Simulation summary

hybrid DFT (HSE06) predicts that Ga5N4P [Imm2] has a formation energy of -0.40 eV/atom.
DFT (r2SCAN) gives tetragonal SrGeSSe [P4/mmm, no. 123] a formation energy of -1.14 eV/atom.
PET-OMAD-S (machine-learned potential) gives tetragonal SrCa₂Al [P4mm, no. 99] a formation energy of -0.07 eV/atom.
DFT-PBEsol gives monoclinic Mg₂Sn₄Bi₃As [Cm, no. 8] a formation energy of -0.06 eV/atom.
DFT (r2SCAN) gives ScNbO4 [I41/a] a formation energy of -3.38 eV/atom.
rVV10 gives monoclinic TaMnTe₄ [P2/m, no. 10] a formation energy of -0.17 eV/atom.
MS0 gives tetragonal CsNaCdSnS₄ [I-4, no. 82] a formation energy of -0.91 eV/atom.
rVV10 gives monoclinic MgPb₂HgTe₄ [P2/m, no. 10] (remark: doubtful: it includes the strain energy of another functional's geometry) a formation energy of -0.34 eV/atom.
PET-OMAD-S (machine-learned potential) gives trigonal Sn₂GeSi [P3m1, no. 156] a formation energy of 0.16 eV/atom.
PET-OMat-S (machine-learned potential) predicts that monoclinic CoPdZn₁₀ [C2/m, no. 12] has a formation energy of -0.13 eV/atom.
hybrid DFT (HSE06) gives orthorhombic Ti₅Al [Cmmm, no. 65] a formation energy of -0.14 eV/atom.
BEEF-vdW gives trigonal SrHgCu₂As₂ [P-3m1, no. 164] a formation energy of -0.25 eV/atom.